compound & space group & method & result \\
\hline
Mn2Co2IrPtGa2 & P-4m2 & r²SCAN & Ir quadrupolar coupling magnitude 16.1 MHz; highest NQR transition frequency for Ir 8.03 MHz; V$_{zz}$ at the Pt nucleus 1.06 ×10²¹ V/m²; η$_{Q}$(Pt) 0.00 \\
CoFeIrNi & #47 & r²SCAN & Ir quadrupolar coupling magnitude 76.8 MHz; highest NQR transition frequency for Ir 39.8 MHz \\
Ca2Co2RhIr2B4 & Fmmm & r²SCAN & Ir quadrupolar coupling magnitude 473 MHz; highest NQR transition frequency for Ir 238 MHz; η$_{Q}$(B) 0.17 \\
Au$_{2}$Pd$_{2}$Zn$_{3}$ & #12 & r²SCAN & Au quadrupolar coupling magnitude 278 MHz; highest NQR transition frequency for Au 139 MHz \\
CrNi2Ir & Pmm2 & r²SCAN & Ir quadrupolar coupling magnitude 173 MHz; highest NQR transition frequency for Ir 97.4 MHz \\
CaCoIrAs2 & I-4m2 & r²SCAN & Co quadrupolar coupling magnitude 7.30 MHz; highest NQR transition frequency for Co 1.56 MHz; V$_{zz}$ at the Ir nucleus 3.47 ×10²¹ V/m²; η$_{Q}$(Ir) 0.32; Ir quadrupolar coupling magnitude 68.6 MHz; highest NQR transition frequency for Ir 34.8 MHz \\
CaIr2Zn9 & I41/amd & r²SCAN & Ir quadrupolar coupling magnitude 272 MHz; highest NQR transition frequency for Ir 150 MHz \\
Pd2Cu9Au & P4/mmm & r²SCAN & Au quadrupolar coupling magnitude 18.7 MHz; highest NQR transition frequency for Au 9.33 MHz \\
BaHgO$_{2}$ & #166 & r²SCAN & Hg quadrupolar coupling magnitude 734 MHz; highest NQR transition frequency for Hg 367 MHz \\
Au$_{2}$CuSn$_{4}$ & #12 & r²SCAN & Au quadrupolar coupling magnitude 53.1 MHz; highest NQR transition frequency for Au 26.6 MHz \\
InIrLa & #12 & r²SCAN & Ir quadrupolar coupling magnitude 936 MHz; highest NQR transition frequency for Ir 489 MHz \\
La8PdGe2 & C2/m & r²SCAN & Ge quadrupolar coupling magnitude 11.8 MHz; highest NQR transition frequency for Ge 1.97 MHz \\